A ruthenium-for-titanium substitution (Ru(Ti)) in dititanium nitride (P4₂/mnm, #136) (rich limits from the elemental reference phases or the onset of spontaneous vacancy formation, neglecting secondary compound phases) was studied in optB86b-vdW on r²SCAN geometries (remark: not checked against measurements), where its defect formation energy of dissolved Ru, Ti-rich chemical potentials, bulk Ru reference equals 1.91 eV and its defect formation energy of dissolved Ru, N-rich chemical potentials, bulk Ru reference equals -0.27 eV.
One Cl2 molecule in amorphous SiO₂ (densified) (guest in the most stable position of one cell, its centre 2.48 Å from the nearest atom of the empty glass, nearest guest–host pair Cl–O at 2.61 Å) was studied in r²SCAN+rVV10 (remark: not checked against measurements; the glass is a bond-switching model; for the intact gas, which may also react with the glass), where its incorporation energy E_inc (free-gas reference, negative means bound) equals 0.30 eV and its ZPE correction to the solution energy equals 0.04 eV.
One H2O molecule in Y₂O₃ (amorphous) (guest in the most stable position of one cell, its centre 2.21 Å from the nearest atom of the empty glass, nearest guest–host pair H–O at 1.43 Å) was studied in PBE0-D3(BJ) on r²SCAN+rVV10 geometries (remark: not checked against measurements; a learned potential made the glass; for the intact gas, which may also react with the glass), where its incorporation energy E_inc (free-gas reference, negative means bound) equals -1.15 eV.
Within PBEsol on r²SCAN geometries, a cobalt interstitial (Coᵢ) in titanium disilicide (Fddd, #70) (remark: not checked against measurements) is found to have a dissolution energy of Co, referenced to bulk Co of 0.69 eV.